With HSE12+SOC, we obtain for Ge3C (P-4m2) (remark: doubtful: it includes the strain energy of another functional's geometry) a mixing energy relative to Ge and C in the Fd-3m structure of 573.1 meV/atom. Calculations on GeC7 (P-43m) with HSE12+SOC (remark: doubtful: it includes the strain energy of another functional's geometry) yield a mixing energy relative to Ge and C in the Fd-3m structure of 744.6 meV/atom.